According to MACE-MPA-0 (machine-learned potential), TbYAl4 (P6/mmm) (+1.2% biaxial strain in the (11-20) plane) has a ΔE vs. the undeformed cell of 2.904 meV per atom and an average in-plane stress (tensile positive) of 1.809 GPa.